1. K3AsP2 (space group C2/c), +1.6% uniaxial strain along [100]: DFT-PBEsol (remark: doubtful) electron effective mass 1.20 m0
2. Ag2MgSiSeTe3 (space group Cm): DFT (r2SCAN) electron effective mass 0.15 m0
3. Na2PbHfSe4 (space group P2/m): DFT (r2SCAN) (remark: doubtful) electron effective mass 0.58 m0
4. anosovite-type tantalum(V) nitride, +1% biaxial strain in the (100) plane: DFT (r2SCAN) electron effective mass 0.45 m0
5. C8H8O2S2 (space group P-1): rVV10 electron effective mass 2.96 m0
6. CN2OSe2 (space group P212121), at 4 GPa: r2SCAN+D3(BJ) electron effective mass 0.88 m0
7. C6H12N2S4 (space group P-1): mTASK (remark: doubtful) electron effective mass 0.76 m0
8. selenium trioxide (space group Cmcm), at 2 GPa: HSE06+D3 electron effective mass 0.61 m0
9. Ag2MgGeSe3Te (space group Cm): DFT (r2SCAN) electron effective mass 0.10 m0
10. C20H10N2 (space group P-1): TASK electron effective mass 3.43 m0
11. cubic perovskite thallium manganese fluoride: DFT-PBEsol electron effective mass 0.48 m0
12. CdMg7S6Se2 (space group P3m1): DFT (r2SCAN) electron effective mass 0.33 m0
13. Li8AgAuBr6 (space group Immm): DFT-PBEsol electron effective mass 0.18 m0
14. BaCaBiBr (space group R-3m), -3% uniaxial strain along [1-100]: DFT-PBEsol (remark: doubtful) electron effective mass 0.65 m0
15. cubic strontium stannate (space group Pm-3m), +3% biaxial strain in the (111) plane, other dimensions held: AM05 electron effective mass 0.15 m0
16. Be2Mg3Se2Te3 (space group R3m): DFT-PBEsol electron effective mass 0.22 m0
17. C4H12Br6O4Ta2 (space group P-1), at 1 GPa: rVV10 (remark: doubtful) electron effective mass 4.44 m0
18. Bi2OS2 (space group P4/nmm): rVV10 electron effective mass 0.22 m0
19. LiHfIrSn (space group F-43m): DFT (LDA) electron effective mass 1.13 m0
20. Cs4Pb2Cl4IBr3 (space group Amm2): DFT-PBEsol electron effective mass 0.30 m0
21. Ca2B2SiO7 (space group P-421m), -2% uniaxial strain along [100]: DFT-PBEsol electron effective mass 0.57 m0
22. In6GaP7 (space group R3): DFT-PBEsol electron effective mass 0.05 m0
23. SeOH2 (space group Pca21): DFT (LDA) (remark: doubtful: it relaxed to a cell whose proportions differ from the given one's by over 8%) electron effective mass 0.36 m0
24. MgCdZnS3 (space group P63mc): BLYP electron effective mass 0.17 m0